Calculated properties

Crystal & Functional & Minimum Re-Re distance [Å] \\
\hline
hcp Re (11-25)[1-100] symmetric tilt boundary & r2SCAN meta-GGA & 2.49 \\